First-principles data

* Hf2ZrVN4 (space group Cmmm): r2SCAN meta-GGA (remark: doubtful: it includes the strain energy of another functional's geometry) energy of mixing from Hf3VN4 and Zr3VN4 in the Cmmm structure -1.706 meV/atom